Compound	Case	Theory	Remark	Sn 3d core-level shift with respect to Sn_Ga in the +1 charge state [eV]	Initial-state Sn 3d binding-energy shift with respect to the Sn_Ga defect with charge +1 [eV]	Final-state contribution to the Sn 3d core-level shift relative to Sn on the Ga site in charge state +1 [eV]
wurtzite gallium nitride	substitutional Cd impurity at the Ga site neighboring a substitutional Sn impurity at the Ga site, charge 0, atom: Sn with 4 N at 2.01 to 2.05 Å, part of the defect	r2SCAN ΔSCF	such values missed their lab check, which had only other elements	-0.50	-0.50	0.00